| crystal | symmetry | case | theory | remark | result |
|---|---|---|---|---|---|
| alpha-quartz SiO2 | P3221 | Zr on Si's site next to interstitial Li, charge 0, spin 1/2, about C2 symmetry, nucleus: O with 2 Si at 1.61 Å, 3.39 Å from the atom with the most spin, mean of 2 alike | DD-PBE0 on HSE06 geometries | - | Fermi contact hyperfine coupling a_iso of ¹⁷O -14.8 MHz; anisotropic ¹⁷O hyperfine coupling constant b (A∥ = a + 2b) -1.03 MHz; quadrupolar coupling constant χ of oxygen-17 -5.61 MHz; net spin within the atom's Voronoi cell 0.025 electrons |
| α-Al2O3 | - | substitutional Rh on the Al site, charge -2, spin 1, about C3 symmetry, nucleus: O with 4 Al at 1.80 to 2.08 Å, 4.25 Å from the atom with the most spin, mean of 3 alike | r2SCAN on HSE06 geometries | in a test radical the isotropic part was over 25% off the all-electron value | Fermi contact hyperfine coupling a_iso of ¹⁷O -2.17 MHz; anisotropic ¹⁷O hyperfine coupling constant b (A∥ = a + 2b) -0.29 MHz |
| monoclinic ZrO2 | - | substitutional Mn on the Zr site, charge 0, spin 3/2, about C1 symmetry, nucleus: O with 1 Mn at 2.03 Å and 3 Zr at 2.17 to 2.31 Å, 2.03 Å from the atom with the most spin | DD-PBE0 on HSE06 geometries | - | Fermi contact hyperfine coupling a_iso of ¹⁷O -0.27 MHz; anisotropic ¹⁷O hyperfine coupling constant b (A∥ = a + 2b) 2.08 MHz; quadrupolar coupling constant χ of oxygen-17 -2.81 MHz; net spin within the atom's Voronoi cell -0.013 electrons |
| ordered Hf0.5Zr0.5O2 | Pc, #7 | pair made of substitutional F on the O site and substitutional La on the Hf site, polar orthorhombic phase, Hf and Zr in alternate (001) planes, charge +1, spin 1/2, on the O site with 1 Hf and 2 Zr at a mean 2.11 Å, about C1 symmetry, nucleus: O with 2 Hf at 2.03 to 2.15 Å and 1 Zr at 2.16 Å, 4.55 Å from the atom with the most spin | HSE06 hybrid DFT | a lower, rearranged state exists | Fermi contact hyperfine coupling a_iso of ¹⁷O -3.29 MHz; anisotropic ¹⁷O hyperfine coupling constant b (A∥ = a + 2b) -3.65 MHz; quadrupolar coupling constant χ of oxygen-17 1.42 MHz; EFG asymmetry (V_xx − V_yy)/V_zz 0.66; net spin within the atom's Voronoi cell 0.020 electrons; PAW-sphere s spin population of the atom 0.001 electrons |
| m-HfO2 | - | pair made of substitutional Lu on the Hf site and substitutional Ti on the Hf site, charge 0, spin 1/2, about C1 symmetry, nucleus: O with 3 Hf at 2.04 to 2.15 Å, 2.74 Å from the atom with the most spin | DD-PBE0 on HSE06 geometries | - | Fermi contact hyperfine coupling a_iso of ¹⁷O -6.12 MHz; anisotropic ¹⁷O hyperfine coupling constant b (A∥ = a + 2b) -6.73 MHz; quadrupolar coupling constant χ of oxygen-17 0.80 MHz; net spin within the atom's Voronoi cell 0.038 electrons |
| tetragonal SrTiO3 | I4/mcm | Mn on Ti's site, charge 0, spin 3/2, about C1 symmetry, nucleus: O with 1 Ti at 1.92 Å, 1 Mn at 1.95 Å and 2 Sr at 2.66 to 2.69 Å, 1.95 Å from the atom with the most spin | HSE06 hybrid DFT | some of the distortion may be the host's own; its structure isn't quite that of the measured centre | Fermi contact hyperfine coupling a_iso of ¹⁷O 0.72 MHz; anisotropic ¹⁷O hyperfine coupling constant b (A∥ = a + 2b) 1.97 MHz; quadrupolar coupling constant χ of oxygen-17 -3.75 MHz; EFG asymmetry (V_xx − V_yy)/V_zz 0.01; net spin within the atom's Voronoi cell 0.006 electrons; PAW-sphere s spin population of the atom -0.001 electrons |
| bixbyite Y2O3 | - | pair made of substitutional Al on the Y site and an O interstitial, charge +1, spin 1/2, on the Y site with 6 O at a mean 2.28 Å, about C1 symmetry, nucleus: O with 1 O at 1.44 Å, 1 Al at 1.92 Å and 2 Y at 2.51 to 2.67 Å, part of the defect, 2.52 Å from the atom with the most spin | PBEsol on HSE06 geometries | this charge is never the stable one | Fermi contact hyperfine coupling a_iso of ¹⁷O -14.5 MHz; anisotropic ¹⁷O hyperfine coupling constant b (A∥ = a + 2b) -32.3 MHz; quadrupolar coupling constant χ of oxygen-17 -16.3 MHz; net spin within the atom's Voronoi cell 0.185 electrons |
| anatase TiO2 | - | substitutional Co on the Ti site, charge 0, spin 1/2, about C2v symmetry, nucleus: O with 1 Co at 1.77 Å and 2 Ti at 2.00 Å, 1.77 Å from the atom with the most spin | r2SCAN on HSE06 geometries | a lower, rearranged state exists; in a test radical the isotropic part was over 25% off the all-electron value | Fermi contact hyperfine coupling a_iso of ¹⁷O -21.8 MHz; anisotropic ¹⁷O hyperfine coupling constant b (A∥ = a + 2b) -31.0 MHz |
| tetragonal GeO2 | - | pair made of substitutional As on the Ge site and substitutional F on the O site, charge +1, spin 1/2, about Cs symmetry, nucleus: O with 3 Ge at 1.87 to 1.91 Å, 4.33 Å from the atom with the most spin, mean of 2 alike | DD-PBE0 on HSE06 geometries | this charge is never the stable one | Fermi contact hyperfine coupling a_iso of ¹⁷O -14.2 MHz; anisotropic ¹⁷O hyperfine coupling constant b (A∥ = a + 2b) -1.77 MHz; quadrupolar coupling constant χ of oxygen-17 8.07 MHz; net spin within the atom's Voronoi cell 0.011 electrons |
| MgO | Fm-3m | Na on Mg's site next to a vacancy of Mg, charge +1, spin 2, about C2v symmetry, nucleus: O with 5 Mg at 2.12 to 2.23 Å, 2.91 Å from the atom with the most spin, mean of 2 alike | PBEsol on HSE06 geometries | - | Fermi contact hyperfine coupling a_iso of ¹⁷O -6.07 MHz; anisotropic ¹⁷O hyperfine coupling constant b (A∥ = a + 2b) -15.5 MHz; quadrupolar coupling constant χ of oxygen-17 -7.10 MHz; net spin within the atom's Voronoi cell 0.494 electrons |
| rutile SnO2 | P42/mnm | Au on Sn's site, charge 0, spin 1/2, about C2h symmetry, nucleus: O with 1 Au at 2.02 Å and 2 Sn at 2.09 Å, 2.02 Å from the atom with the most spin, mean of 2 alike | DD-PBE0 on HSE06 geometries | - | Fermi contact hyperfine coupling a_iso of ¹⁷O -16.8 MHz; anisotropic ¹⁷O hyperfine coupling constant b (A∥ = a + 2b) -4.01 MHz; quadrupolar coupling constant χ of oxygen-17 9.26 MHz; net spin within the atom's Voronoi cell 0.020 electrons |
| beta-Ga2O3 | C2/m | Li on Ga's site next to S on O's site, charge -1, spin 1/2, on the Ga site with 4 O at a mean 1.84 Å and the O site with 3 Ga at a mean 1.91 Å, about Cs symmetry, nucleus: O with 2 Ga at 1.79 to 1.84 Å and 1 Li at 1.82 Å, 2.86 Å from the atom with the most spin, mean of 2 alike | r2SCAN on HSE06 geometries | this charge is never the stable one; in a test radical the isotropic part was over 25% off the all-electron value | Fermi contact hyperfine coupling a_iso of ¹⁷O -23.4 MHz; anisotropic ¹⁷O hyperfine coupling constant b (A∥ = a + 2b) -13.1 MHz |
| zircon-type HfSiO4 | - | pair made of substitutional P on the Si site and substitutional Ti on the Hf site, charge 0, spin 1/2, about C2v symmetry, nucleus: O with 1 P at 1.52 Å, 1 Hf at 2.16 Å and 1 Ti at 2.62 Å, 2.62 Å from the atom with the most spin, mean of 2 alike | DD-PBE0 on HSE06 geometries | - | Fermi contact hyperfine coupling a_iso of ¹⁷O -12.2 MHz; anisotropic ¹⁷O hyperfine coupling constant b (A∥ = a + 2b) -1.35 MHz; quadrupolar coupling constant χ of oxygen-17 -5.97 MHz; net spin within the atom's Voronoi cell 0.010 electrons |
| ZrSiO4 | I41/amd | La on Zr's site, charge 0, spin 1/2, about C1 symmetry, nucleus: O with 1 Si at 1.65 Å and 1 Zr at 2.11 Å, with the most spin | PBEsol on HSE06 geometries | the defect's images may have set the spin's place | Fermi contact hyperfine coupling a_iso of ¹⁷O -31.5 MHz; anisotropic ¹⁷O hyperfine coupling constant b (A∥ = a + 2b) -66.8 MHz; quadrupolar coupling constant χ of oxygen-17 -6.08 MHz; net spin within the atom's Voronoi cell 0.421 electrons |